Calculated properties

Si, gold on a lattice site complexed with carbon on a lattice site (AuSi–CSi), -1 charge state, C_3v configuration by PBEsol at r²SCAN's lattice -> average C–Si bond length (3 bonds of the defect C, 64-site supercell, single k-point) 1.932 Å